DFT results

crystal	symmetry	system	method	remark	surface energy per unit area [J/m2]
WMo(010)	Cmmm	6.8 Å thick film	MACE-MPA-0 (machine-learned potential)	-	3.05
Ta2Mo2CN(100)	I-4m2	6.5 Å thick film	DFT (r2SCAN)	-	2.17
ZrTiSi4(010)	Amm2	7.1 Å thick film	SevenNet-0 (machine-learned potential)	-	1.60
BaN2	C2/c	(010) surface, 6.5 Å film	DFT (r2SCAN)	-	0.64
YNi2B2C(100)	I4/mmm	5.3 Å thick film	rev-vdW-DF2	doubtful: it includes the strain energy of another functional's geometry	2.48
Ga3P2As(11-20)	P3m1	3.9 Å thick film	DFT (LDA)	doubtful: it includes the strain energy of another functional's geometry	0.78
Nb4As3P	Cm	(010) surface, 6.8 Å film	DFT-PBEsol	-	2.30
Ta2W3Mo	Cmm2	(010) surface, 4.5 Å film	optB88-vdW	doubtful: it includes the strain energy of another functional's geometry	3.01
Ti2GeSi3(100)	C2	6.3 Å thick film	SevenNet-0 (machine-learned potential)	-	1.30
rock salt LiCl(110)	-	3.6 Å thick film	DFT-PBEsol	-	0.28
Nb2C	Pnma	(100) surface, 16.3 Å film	DFT-PBEsol	-	3.43
Fe2Pt3Ni(001)	P2/m	13.2 Å thick film	EAM (force field)	-	2.42
In5PAs4	R3m	(11-20) surface, 8.6 Å film	rev-vdW-DF2	doubtful: it includes the strain energy of another functional's geometry	0.59
HfNiGeSi(100)	Pmn2_1	7.8 Å thick film	MACE-MPA-0 (machine-learned potential)	-	1.39
YPbPS(110)	P4/mmm	11.6 Å thick film	PET-OMat-S (machine-learned potential)	-	0.38
Ca2NI	R-3m	(11-20) surface, 5.6 Å film	DFT-PBEsol	-	0.74